Calculated properties

crystal; case; functional; remark; thermochemical threshold Eth(0 K) [eV]
RuHF + H⁻ channel of DEA to gaseous RuH2F; -; r2SCAN-D4//ωB97X-D3(BJ); "not checked against measurements; a species has a lower, rearranged form; a ground state's spin is unsure"; 1.79
the gas-phase ion-pair formation e⁻ + TiCpF3 → TiF3⁻ + Cp⁺ + e⁻; -; ωB97M-V//ωB97X-D3(BJ); not checked against measurements; 10.24
gas-phase dissociative electron attachment e⁻ + TaCl4(dmae) → TaCl3(dmae) + Cl⁻; dmae: 2-dimethylaminoethoxo; B2GP-PLYP-D3(BJ)//ωB97X-D3(BJ); not checked against measurements; 0.53
MoOCl⁻ formation by electron attachment to gas-phase Mo(O)HCl with loss of a neutral hydrogen atom; -; B2GP-PLYP-D3(BJ)//ωB97X-D3(BJ); "not checked against measurements; a ground state's spin is unsure"; 1.43
SbHF⁻ formation by electron attachment to gas-phase SbH2F with loss of a neutral hydrogen atom; -; CCSD(T)//ωB97X-D3(BJ); not checked against measurements; 1.35
AlCl2⁻ formation by electron attachment to gas-phase AlOCl2 with loss of a neutral oxygen atom; -; CCSD(T)//ωB97X-D3(BJ); not checked against measurements; 2.21
the gas-phase ion-pair formation e⁻ + Ru(cod)(CO)3 → Ru(CO)3⁻ + cod⁺ + e⁻; cod: 1,5-cyclooctadiene; r2SCAN-D4//ωB97X-D3(BJ); not checked against measurements; 8.76
the gas-phase dissociative electron attachment e⁻ + Hf(NCO)4 → Hf(NCO)3⁻ + NCO; -; ωB97M-V//ωB97X-D3(BJ); not checked against measurements; 4.09
RhBr3 + Br⁻ channel of DEA to gaseous RhBr4; -; r2SCAN-D4//ωB97X-D3(BJ); "not checked against measurements; a ground state's spin is unsure"; -1.20
appearance of F⁺ from gaseous HfF2(NH3) under electron impact (co-products: HfF(NH3) + 2 e⁻); -; CCSD(T)//ωB97X-D3(BJ); "not checked against measurements; the spin-orbit correction may lower a closed shell slightly too much"; 24.12
the gas-phase ion-pair formation e⁻ + Hf(MeCp)Me → HfMe⁺ + MeCp⁻ + e⁻; -; B2GP-PLYP-D3(BJ)//ωB97X-D3(BJ); not checked against measurements; 9.14
polar dissociation of an isolated NbFCl molecule to NbF⁺ and Cl⁻ by electron impact; -; CCSD(T)//ωB97X-D3(BJ); not checked against measurements; 9.06
gas-phase ion-pair formation e⁻ + BMe2(OSiH3) → BMe2⁺ + SiH3O⁻ + e⁻; -; r2SCAN-D4//ωB97X-D3(BJ); not checked against measurements; 9.10
gas-phase dissociative ionization e⁻ + MoO2Cl(OMe) → MoOCl(OMe) + O⁺ + 2 e⁻; -; CCSD(T)//ωB97X-D3(BJ); "not checked against measurements; a large triples correction"; 19.93
gas-phase dissociative electron attachment e⁻ + In(NMe2) → In + NMe2⁻; -; B2GP-PLYP-D3(BJ)//ωB97X-D3(BJ); not checked against measurements; 2.10
ZrCl⁻ formation by electron attachment to gas-phase ZrOCl with loss of a neutral oxygen atom; -; ωB97M-V//ωB97X-D3(BJ); not checked against measurements; 6.65